First-principles data

| compound | symmetry | system | method | remark | ordinary weak-field Hall coefficient at 295 K (negative if electron-like) [×10⁻¹⁰ m³/C] |
|---|---|---|---|---|---|
| LiMgAuSn | F4̄3m, No. 216 | r2SCAN-relaxed structure | HSE06 + Boltzmann transport with a constant mean free path | the same calculation in r2SCAN missed its lab check; the lattice has imaginary phonons at 295 K in one or more functionals | 1.56 |